Calculated properties

| compound | symmetry | method | remark | mixing energy relative to WReO6 and WCrO6 in the P4/mmm structure [meV per atom] |
|---|---|---|---|---|
| tetragonal W2CrReO12 | I4/mmm, No. 139 | PBEsol | doubtful: it includes the strain energy of another functional's geometry | -24.85 |